When the (11-20) AlInO3 surface (#161) (5.2 Å thick film) is calculated with PBE+D3(BJ), the IP is 6.49 eV. We ran rSCAN on a two-dimensional crystal of MoSeTe (#186) (1 monolayer) (remark: doubtful) and found that its IP is 4.95 eV. We ran GGA-PBE on the (11-20) surface of wurtzite ZnS (P63mc) (7.7 Å film) and found that its IP is 6.23 eV. Experiment gives ZnS (phase not stated) an ionisation energy of 7.5 eV. When the (110) β-zinc pyrovanadate surface (10.1 Å thick film) is calculated with GGA-PBEsol, the IP is 7.55 eV.